Calculations on quadruple perovskite AgCu3V4O12 with r2SCAN (remark: has imaginary modes; may be too low, without LO-TO splitting) yield a highest phonon frequency of 630 cm-1.
With r²SCAN+rVV10, we obtain for Zn2SnSe4 [No. 121] (at 600 kelvin) a frequency below which heat is carried in 100 nm grains (50%) of 42 cm-1 and a frequency below which heat is carried in 100 nm grains (90%) of 81 cm-1.
With r2SCAN, we obtain for Ca2Si5N8 [No. 9] a largest Pockels coefficient of 0.62 pm/V, a largest n3r of 5.15 pm/V and a largest n3r over the permittivity along the field of 0.40 pm/V.
With r2SCAN, we obtain for BaDy2PdO5 [No. 127] (at 300 kelvin) a cubic forces at classical thermal displacements percent of harmonic of 15, a four phonon percent of heat carrying phonons scattering of 9 and a tunnelling percent of conductivity of 14.
Calculations on α-GaPO4 [No. 152] with r2SCAN (remark: without LO-TO splitting) yield a top optical phonon of 1187 cm-1.
Calculations on hole-type charge carriers in AgHgPS4 [No. 7] with r²SCAN with spin–orbit coupling yield a Seebeck coefficient at 900 K (doping 1e+18 per cm³) of 707 μV/K, a Seebeck coefficient at 900 K (doping 1e+19 per cm³) of 509 μV/K, a Seebeck coefficient at 900 K (doping 1e+20 per cm³) of 316 μV/K and a Seebeck coefficient at 900 K (doping 1e+21 per cm³) of 147 μV/K.
Calculations on Fe2As [No. 129] with r2SCAN yield a mean phonon frequency (Fe) of 177 cm-1 and a mean phonon frequency (As) of 161 cm-1.
With PBEsol, we obtain for TbMgCo4 [No. 216] a phonon-limited resistivity at 300 K of 20.0 μΩ cm.